Calculated properties

r2SCAN+U predicts that NaNpVCl₆ (space group P3̄1c, #163) has a magnetic moment of 0.78 Bohr magnetons per atom.
DFT (r2SCAN) gives V₁₀Ge₆N (space group P3̄1m, #162) a magnetic moment of 0.04 Bohr magnetons per atom.
r2SCAN+U gives K₂NiRh₂O₆ (space group C2/m, #12) a magnetic moment of 0.00 Bohr magnetons per atom.
DFT (r2SCAN) gives Zr₃Co₂ (space group Immm, #71) a magnetic moment of 0.00 Bohr magnetons per atom.
DFT (r2SCAN) gives ScTi₅Pd₆ (space group Immm, #71) a magnetic moment of 0.00 Bohr magnetons per atom.
DFT (r2SCAN) gives WFe2B (space group Cmcm) a magnetic moment of 0.00 Bohr magnetons per atom.
DFT (r2SCAN) predicts that Na₆VF₁₂ (space group P1̄, #2) has a magnetic moment of 0.00 Bohr magnetons per atom.
DFT (r2SCAN) gives Mo9Se11 (space group Cmcm) a magnetic moment of 0.00 Bohr magnetons per atom.